First-principles data

MS2 predicts that BaSrCa2As2O [I4mm] (on the lattice of BaSrCa2Sb2O) has a computed direct band gap of 1.249 eV.

MS2 gives NbZn2Al [P4/mmm] a density of electronic states g(E) within roughly 0.2 eV on either side of the Fermi level of 0.232 states/eV per atom and an avg. Fermi velocity v_F of 6.793 10⁵ m/s.

HSE06 hybrid DFT gives WTe2O8 [P-3m1] a density of electronic states g(E) within roughly 0.4 eV on either side of the Fermi level of 0.184 states/eV per atom.

PBEsol+SOC predicts that rock-salt titanium(III) nitride [Fm-3m] has a density of electronic states g(E) within roughly 0.4 eV on either side of the Fermi level of 0.413 states/eV per atom.

TM gives HfFeIrAl [F-43m] a formation energy of -0.75 eV atom⁻¹.

DFT (PBEsol) gives CaBi2ZrO6 [R-3] a bulk modulus K of 85 GPa.

SevenNet-l3i5 (machine-learned potential) gives Pd2AgGa [P4/mmm] a highest Gamma-point phonon wavenumber of the calculated cell of 217.5 1/cm.

HSEsol gives beta-NiMn a density of electronic states g(E) within roughly 0.2 eV on either side of the Fermi level of 0.130 states/eV per atom, a spin polarisation near the Fermi level of 100 % and a maximum local spin moment of 4.030 μ_B.

HSE06 hybrid DFT gives Ag2CdGeS4 [I-4] (+2.25% biaxial strain in the (001) plane) a min. optical phonon freq. at Γ (imag. as negative) of 33.35 1/cm.

SOGGA11 gives In4AlPAs4 [Imm2] (+2% uniaxial strain along [100]) an E_strained − E_unstrained of 1.901 meV per atom and a uniaxial tensile stress (negative in compression) of 1.172 GPa.

r2SCAN meta-GGA gives BaSnSeTe [Pmm2] a computed band gap of 0.61 eV.

PET-OMAD-S (machine-learned potential) predicts that anti-CdCl2-type yttrium hypocarbide (+1.6% biaxial strain in the (0001) plane) (remark: without LO-TO splitting) has an ω_max(Γ) of 392 1/cm.